Simulation summary

An O atom (bonded to 2 Ga and 1 Zn; 2.83 Å from the defect) at an O vacancy holding two H (charge +2; as one H on metal and a hydroxyl; the missing O was bonded to 1 In, 1 Ga and 1 Zn; nearest metals Ga at 1.8 Å, In at 2.4 Å, Zn at 2.5 Å, Zn at 3.0 Å and Ga at 3.6 Å) in InGaZnO$_{4}$ in the amorphous state was studied in DFT (r2SCAN) (remark: not checked against measurements; a learned potential made the glass; without the cell's charged background, about 0.2 eV higher per unit of positive charge; with the core hole its sign may differ), where its O 1s binding energy shift without final-state effects, relative to the O average in the defect-free film equals 0.08 eV and its initial-state O 1s core-level binding energy shift relative to the same atom in the defect-free structure equals 0.09 eV.